First-principles data

B atom occupying the N lattice site of a freestanding h-BN single layer / HSE (remark: such sites, shapes and spins missed their lab check) / total magnetic moment (spin only) in charge state +1: 1 μB / total magnetic moment (spin only) in charge state 0: 0.0 μB / total magnetic moment (spin only) in charge state -1: 1 μB
O vacancy with added F near the amorphous SiO2/amorphous InGaZnO4 interface, 2.2 Å deep in a-InGaZnO4, measured from interface 2 / HSE (remark: one site in one model) / total spin magnetic moment (q = +1): 0.00 μB / minimum bond length at the F atom (F–Ga bond), charge state +1: 1.931 Å / IAO charge on the fluorine atom (q = +1): -0.62 e